## Mn2FeGe3 (Cmmm), interstitial C
r²SCAN results
volume occupied by a single inserted C atom: 8.2 Å³
change in total cell magnetisation on addition of one carbon atom: -0.10 μB

## Sr₁₅ZnCo₈Nb₈O₄₈ (No. 1), (102̄) slab, nonmagnetic calculation
r2SCAN+U results
surface energy γ: 1.51 J/m²

## La₂Ni₂In (No. 55), (110) slab, nonmagnetic calculation
r²SCAN results
surface energy γ: 0.95 J/m²

## beta-Nb₂N, nonmagnetic calculation
r²SCAN results
mean atomic volume: 13.5 Å^3/atom